## bare amorphous InGaZnO4, surface Zn atom (bonded to H and 3 O; 1.4 Å below the adsorbate-free surface's top heavy atom) beside reacted SiH3(NiPr2) (split into C6H16NSi (on Ga and O) and H (on Zn)), coverage 0.86 per nm²
r2SCAN on r2SCAN+rVV10 geometries results
remark: one small patch, and a learned potential made the glass; other products may be lower
Bader charge of Zn (ground state): 1.05 e
Bader charge of Zn (with the core hole, counting its charge): 1.66 e

## hydroxylated (0001) slab of wurtzite ZnO (bridging OH: 5.6 nm⁻²), surface Zn atom (bonded to 3 O, and to S of the adsorbate; 1.1 Å below the adsorbate-free surface's top heavy atom) beside reacted EtSH (split into C2H5S (on Zn) and H (on O)), coverage 0.92 per nm²
r2SCAN on r2SCAN+rVV10 geometries results
remark: the slab has an unscreened polarization field; other products may be lower
Bader charge of Zn (ground state): 1.18 e
Bader charge of Zn (with the core hole, counting its charge): 1.72 e